Simulation summary

carbon dioxide in P4_2/mnm, no. 136, at a pressure of 1 GPa
functional: HSE06+D3
computed lowest direct bandgap: 8.906 eV

C5H5FBrN in P2_1/m, no. 11, at a pressure of 3 GPa
functional: DD-r²SCANH
computed lowest direct bandgap: 4.806 eV

vacancy-ordered double perovskite Rb2SeBr6 in Fm-3m, no. 225, +1.2% axial strain in the [111] direction
functional: LAK
computed lowest direct bandgap: 2.440 eV

ordered YAgSe0.75S0.25Te in Pm, no. 6
functional: SG4
computed lowest direct bandgap: 1.524 eV

wurtzstannite copper zinc silicon selenide
functional: HSE06
computed lowest direct bandgap: 1.715 eV
median optical excitation energy: 6.089 eV
measured: smallest direct gap = 2.35 eV (wurtz-stannite, 300 K)

neon in P6_3/mmc, no. 194
functional: DD-r²SCANH
computed lowest direct bandgap: 22.70 eV
measured: Ne (solid, Fm-3m): band gap = 21.4 eV (between occupied and unoccupied single-particle bands)

Cs2InF5 in P4/mmm
functional: MS2
computed lowest direct bandgap: 5.493 eV

ordered Cd0.6Zn0.4Se0.6Te0.4 in Cm, no. 8, -1.5% axial strain in the [100] direction
functional: GW (G0W0@PBEsol)
computed lowest direct bandgap: 1.183 eV

ordered SrSi0.5Ge0.5H6 in R-3m, no. 166, +2.4% isotropic strain within the (0001) plane
functional: PBEsol
computed lowest direct bandgap: 1.979 eV

RhAsS in Pmn2_1, no. 31, constrained to the CoAsS lattice
functional: WC
computed lowest direct bandgap: 0.838 eV

Cd3Sn3S4Se2 in C2/m, no. 12
functional: r²SCAN
computed lowest direct bandgap: 0.792 eV

LiSb3O8 in C2/m, no. 12
functional: B3PW91
computed lowest direct bandgap: 2.260 eV